DFT results

Compound	System	Theory	Remark	Result
ZrF3-NHZr(OH)3 + H2O reaction (aq, Zr–N cleavage, cluster model of oxidized Zr nitride surface)	hydrolyzed in pure water, 3 more waters included explicitly	PBE0-D3(BJ)/SMD//B3LYP-D4	this method missed its lab check; the metal has fewer neighbors than in many solids, so may react far more easily than its film; the metal may hold too few waters; ωB97M-V's barriers on metals are below measured ones; forms with a further bridge, which can be much lower, were left out	Gibbs energy of activation at 25 °C taken as the largest increase from the reactants or any preceding minimum 52.8 kJ/mol; per-bond log10 TST rate (rate in s⁻¹) in water alone at T = 25 °C 3.5
H/Si(001)-(2×1) (fully covered apart from the reacting sites)	band of the bend of GeH bonded to three Si (2 modes per cell) at the reacting site before the step Br* + H* → HBr(g) (at neighbouring atoms of two dimers in one row (Ge-Br and Ge-H)), slab model with a cell area of 2.4 nm²	rev-vdW-DF2	not checked against measurements	absolute IR intensity A per cell (E-field perpendicular to the surface) 0.1 km/mol